Computed values

With HSE, we obtain for ordered Cs0.5Rb0.5Se3 [P1] an energy of mixing ΔE_mix (reference states: CsSe3 and RbSe3, both in space group P-1) of 2.666 meV atom⁻¹.